CdHgTe2 (space group Pmn21) by WC (remark: doubtful: it includes the strain energy of another functional's geometry) => energy of mixing from CdTe and HgTe in the P42/mnm structure 4.368 meV/atom